First-principles data

Formula & Space group & Case & Method & Remark & Surface energy γ [J/m2] & measured \\
\hline
tetragonal AgCuSn(001) slab & I4/mmm & 6.6 Å film & PET-OMAD-S (machine-learned potential) & - & 0.71 & - \\
rock-salt HfN(001) slab & Fm$\bar{3}$m & 6.7 Å film & PBE & doubtful: it includes the strain energy of another functional's geometry & 1.43 & - \\
trigonal Cu$_{2}$InAlO$_{4}$(10$\bar{1}$0) slab & P$\bar{3}$m1 & 13.5 Å film & SevenNet-l3i5 (machine-learned potential) & - & 0.32 & - \\
monoclinic Y$_{2}$Sc$_{2}$InN$_{5}$(100) slab & C2/m & 4.7 Å film & LDA & - & 3.11 & - \\
L12 AuTi$_{3}$(111) slab & - & 9.3 Å film & EAM (force field) & - & 1.12 & - \\
hexagonal Y$_{2}$OTe$_{2}$(11$\bar{2}$0) slab & P$\bar{6}$m2 & 4.0 Å film & SevenNet-0 (machine-learned potential) & - & 0.49 & - \\
tetragonal CsRbFCl(110) slab & P4mm & 12.6 Å film & PBE & - & 0.08 & - \\
bct In(001) slab & - & 20.2 Å film & PET-OMat-S (machine-learned potential) & - & 0.36 & In (I4/mmm): mean surface energy = 0.63 J/m² (generally measured just below melting point) \\
rhombohedral Al$_{2}$PSb(11$\bar{2}$0) slab & R3m & 6.2 Å film & MACE-MPA-0 (machine-learned potential) & - & 0.53 & - \\
zinc-blende GaBi(110) slab & - & 9.0 Å film & RPBE & doubtful: it includes the strain energy of another functional's geometry & 0.20 & - \\
scheelite-type ThGeO$_{4}$(001) slab & - & 8.6 Å film & MACE-MPA-0+D3(BJ) (machine-learned potential) & - & 1.13 & - \\
HfTa2C3 & Immm & (001) surface, 19.2 Å film & PBE & - & 3.61 & - \\